First-principles data

Crystal; Case; Functional; Remark; Ec,int from the path's maximum slope, forward direction [MV/cm]; Intrinsic Ec from the steepest slope of the path (backward) [MV/cm]
Si-doped polar orthorhombic HfO2 (Pca2₁) with Si on 3.12% of cation sites; stress-free, single Hf31SiO64 special quasirandom structure, collective polarization reversal through the nonpolar tetragonal intermediate; LDA; "the same calculation in r2SCAN+rVV10 missed its lab check; real films switch at far lower fields"; 13.9; 13.8
polar orthorhombic (Pca21) ZrO2 with Gd on 6.25% of the cation sites and F on 3.12% of the anion sites; stress-free, one quasi-random Zr30Gd2O62F2 cell, uniform polarization reversal through the tetragonal structure; LDA; "the same calculation in r2SCAN+rVV10 missed its lab check; real films switch at far lower fields"; 8.6; 8.7
wurtzite GaN with Mg on 4.17% of the cation sites and O on 4.17% of the anion sites; stress-free, one quasi-random Ga46Mg2N46O2 cell, uniform polarization reversal through the layered hexagonal structure; PBEsol; "the same calculation in r2SCAN+rVV10 missed its lab check; real films switch at far lower fields"; 37.8; 37.8
Y,Sc-codoped polar orthorhombic (Pca2_1) ZrO2 with Y on 6.25% and Sc on 6.25% of the cation sites and compensating vacancies on 3.12% of the O sites; unstressed, one Zr28Y2Sc2O62 SQS, uniform polarization inversion, SA-type oxygen displacement across the cation planes, Pbcm structure on the path; r²SCAN+rVV10; "this method missed its lab check; a more distorted form of the stress-free polar phase is lower; real films switch at far lower fields"; 16.6; 16.6
polar orthorhombic (Pca21) Hf0.75Zr0.25O2; stress-free, single Hf24Zr8O64 special quasirandom structure, collective polarization reversal through the nonpolar tetragonal intermediate; LDA; "the same calculation in r2SCAN+rVV10 missed its lab check; real films switch at far lower fields"; 17.0; 17.1
wurtzite-structure Al0.67Sc0.33N with 4.17% of its cation sites occupied by Lu; unstressed, one Al30Sc16Lu2N48 SQS, uniform polarity inversion across the flat-layer hexagonal state; r2SCAN; "the same calculation in r2SCAN+rVV10 missed its lab check; real films switch at far lower fields"; 12.8; 13.2
polar orthorhombic (Pca21) HfO2 with La on 12.5% of the cation sites and Nb on 12.5% of the cation sites; stress-free, one quasi-random Hf24La4Nb4O64 cell, uniform polarization reversal with oxygen crossing the cation planes, through Pbcm; r²SCAN+rVV10; "this method missed its lab check; real films switch at far lower fields"; 14.1; 13.9
polar orthorhombic ZrO2 (space group Pca2_1) with 3.12% of the cations replaced by La and 1.56% of the anions replaced by F; stress-free, single Zr31LaO63F special quasirandom structure, collective polarization reversal through the nonpolar tetragonal intermediate; LDA; "the same calculation in r2SCAN+rVV10 missed its lab check; real films switch at far lower fields"; 9.6; 9.9
polar o-HfO2 (Pca2_1) with a cation sublattice that is 12.5% Ta and 3.12% vacant, the vacancies compensating the Ta; unstressed, one Hf27Ta4O64 SQS, uniform polarization inversion, SA-type oxygen displacement across the cation planes, Pbcm structure on the path; r²SCAN+rVV10; "this method missed its lab check; real films switch at far lower fields"; 19.8; 21.8
w-GaN:(Zn,O) with Zn substituting 4.17% of cations and O substituting 4.17% of anions; unstressed, one Ga46Zn2N46O2 SQS, uniform polarity inversion across the flat-layer hexagonal state; LDA; "the same calculation in r2SCAN+rVV10 missed its lab check; real films switch at far lower fields"; 40.0; 40.0
wurtzite AlN with Lu on 33.3% of the cation sites; (0001) film at -2% biaxial strain, one quasi-random Al32Lu16N48 cell, uniform polarization reversal through the layered hexagonal structure; PBEsol; "the same calculation in r2SCAN+rVV10 missed its lab check; real films switch at far lower fields"; 34.0; 34.1
polar orthorhombic (Pca21) Hf0.25Zr0.75O2 with Ce on 6.25% of the cation sites; stress-free, one quasi-random Zr23Hf7Ce2O64 cell, uniform polarization reversal through the tetragonal structure; r²SCAN+rVV10; "this method missed its lab check; real films switch at far lower fields"; 10.5; 10.1
wurtzite-type AlN with zinc substituted on 12.5% and hafnium on 12.5% of the cation sites; unstressed, one Al36Zn6Hf6N48 SQS, uniform polarity inversion across the flat-layer hexagonal state; LDA; "the same calculation in r2SCAN+rVV10 missed its lab check; real films switch at far lower fields"; 18.1; 18.7
vacancy-compensated Sc-doped Pca2₁ Hf0.5Zr0.5O2, Sc on 6.25% of cation sites and vacancies on 1.56% of O sites; film orientation (001), biaxial strain -3%, one Hf15Zr15Sc2O63 SQS, switching path: uniform, via tetragonal; r²SCAN+rVV10; "this method missed its lab check; real films switch at far lower fields"; 11.8; 11.4
vacancy-compensated Sc-doped Pca2₁ ZrO2, Sc on 6.25% of cation sites and vacancies on 1.56% of O sites; (111)-oriented film at +1% epitaxial strain, biaxial, one Zr30Sc2O63 special quasirandom structure, uniform switching in which polar layers become spacers and vice versa; LDA; "the same calculation in r2SCAN+rVV10 missed its lab check; real films switch at far lower fields"; 6.9; 6.0
wurtzite AlN with Zn on 4.17% of the cation sites and Hf on 4.17% of the cation sites; stress-free, one quasi-random Al44Zn2Hf2N48 cell, uniform polarization reversal through the layered hexagonal structure; PBEsol; "the same calculation in r2SCAN+rVV10 missed its lab check; real films switch at far lower fields"; 24.2; 24.1
Ce-doped polar orthorhombic ZrO2 (Pca2₁) with Ce on 6.25% of cation sites; stress-free boundary conditions, one quasirandom Zr30Ce2O64 simulation cell, whole-cell polarization switching that swaps polar and spacer layers; LDA; "the same calculation in r2SCAN+rVV10 missed its lab check; real films switch at far lower fields"; 8.2; 8.2
wurtzite-structure GaN with 16.7% of its cation sites occupied by Y; (0001) thin film, in-plane biaxial strain +2%, one Ga40Y8N48 quasirandom supercell, homogeneous ferroelectric switching along the path through the planar h-BN-like configuration; LDA; "the same calculation in r2SCAN+rVV10 missed its lab check; real films switch at far lower fields"; 30.3; 30.4
polar orthorhombic (Pca21) HfO2 with Ca on 6.25% of the cation sites and Mo on 6.25% of the cation sites; stress-free, one quasi-random Hf28Ca2Mo2O64 cell, uniform polarization reversal through the tetragonal structure; PBEsol; "the same calculation in r2SCAN+rVV10 missed its lab check; real films switch at far lower fields"; 9.3; 11.0
vacancy-compensated Cd-doped Pca2₁ ZrO2, Cd on 6.25% of cation sites and vacancies on 3.12% of O sites; stress-free, single Zr30Cd2O62 special quasirandom structure, collective polarization reversal through the nonpolar tetragonal intermediate; r2SCAN; "the same calculation in r2SCAN+rVV10 missed its lab check; real films switch at far lower fields"; 7.9; 3.2
vacancy-compensated Ca-doped Pca2₁ Hf0.5Zr0.5O2, Ca on 3.12% of cation sites and vacancies on 1.56% of O sites; (111)-oriented film at +1% epitaxial strain, biaxial, one Zr16Hf15CaO63 special quasirandom structure, uniform switching through the Pbcm phase, oxygen ions passing through the cation planes; r2SCAN; "the same calculation in r2SCAN+rVV10 missed its lab check; real films switch at far lower fields"; 18.5; 17.4
Pca2₁ HfO2 with La on 12.5% and Mo on 6.25% of the cation sites; stress-free boundary conditions, one quasirandom Hf26La4Mo2O64 simulation cell, whole-cell polarization switching that swaps polar and spacer layers; LDA; "the same calculation in r2SCAN+rVV10 missed its lab check; real films switch at far lower fields"; 9.1; 4.8
wurtzite-structure GaN with 25% of its cation sites occupied by Y; unstressed, one Ga36Y12N48 SQS, uniform polarity inversion across the flat-layer hexagonal state; r²SCAN+rVV10; "this method missed its lab check; real films switch at far lower fields"; 28.3; 26.4
wurtzite-structure AlN with 41.7% of its cation sites occupied by Sc; (0001) thin film, in-plane biaxial strain +3%, one Al28Sc20N48 quasirandom supercell, homogeneous ferroelectric switching along the path through the planar h-BN-like configuration; r2SCAN; "the same calculation in r2SCAN+rVV10 missed its lab check; real films switch at far lower fields"; 6.4; 6.6
vacancy-compensated Ba-doped Pca2₁ HfO2, Ba on 3.12% of cation sites and vacancies on 1.56% of O sites; (111)-oriented film at +3% epitaxial strain, biaxial, one Hf31BaO63 special quasirandom structure, uniform switching through the Pbcm phase, oxygen ions passing through the cation planes; LDA; "the same calculation in r2SCAN+rVV10 missed its lab check; real films switch at far lower fields"; 20.8; 18.0
wurtzite-structure GaN with 33.3% of its cation sites occupied by Sc; (0001) thin film, in-plane biaxial strain -2%, one Ga32Sc16N48 quasirandom supercell, homogeneous ferroelectric switching along the path through the planar h-BN-like configuration; LDA; "the same calculation in r2SCAN+rVV10 missed its lab check; real films switch at far lower fields"; 33.1; 33.1
polar orthorhombic (Pca21) ZrO2 with Y on 6.25% of the cation sites, Ce on 3.12% of the cation sites and compensating vacancies on 1.56% of the O sites; stress-free, one quasi-random Zr29Y2CeO63 cell, uniform polarization reversal with oxygen crossing the cation planes, through Pbcm; LDA; "the same calculation in r2SCAN+rVV10 missed its lab check; real films switch at far lower fields"; 14.5; 17.0
vacancy-compensated Mg-doped Pca2₁ HfO2, Mg on 3.12% of cation sites and vacancies on 1.56% of O sites; film orientation (001), biaxial strain -3%, one Hf31MgO63 SQS, switching path: uniform, via tetragonal; PBEsol; "the same calculation in r2SCAN+rVV10 missed its lab check; real films switch at far lower fields"; 16.7; 14.9
wurtzite-structure Al0.75Sc0.25N with 16.7% of its cation sites occupied by La; (0001) thin film, in-plane biaxial strain 0%, one Al28Sc12La8N48 quasirandom supercell, homogeneous ferroelectric switching along the path through the planar h-BN-like configuration; r²SCAN+rVV10; "this method missed its lab check; real films switch at far lower fields"; 26.9; 28.7
vacancy-compensated Ba-doped Pca2₁ ZrO2, Ba on 3.12% of cation sites and vacancies on 1.56% of O sites; (111)-oriented film at 0% epitaxial strain, biaxial, one Zr31BaO63 special quasirandom structure, uniform switching in which polar layers become spacers and vice versa; PBEsol; "the same calculation in r2SCAN+rVV10 missed its lab check; real films switch at far lower fields"; 9.4; 7.1
vacancy-compensated In-doped Pca2₁ ZrO2, In on 6.25% of cation sites and vacancies on 1.56% of O sites; stress-free boundary conditions, one quasirandom Zr30In2O63 simulation cell, whole-cell polarization switching that swaps polar and spacer layers; LDA; "the same calculation in r2SCAN+rVV10 missed its lab check; real films switch at far lower fields"; 8.7; 7.4
C-doped polar orthorhombic Hf0.5Zr0.5O2 (Pca2₁) with C on 3.12% of cation sites; unstressed, one Zr16Hf15CO64 SQS, uniform polarization inversion, SA-type oxygen displacement across the cation planes, Pbcm structure on the path; r2SCAN; "the same calculation in r2SCAN+rVV10 missed its lab check; real films switch at far lower fields"; 21.4; 31.7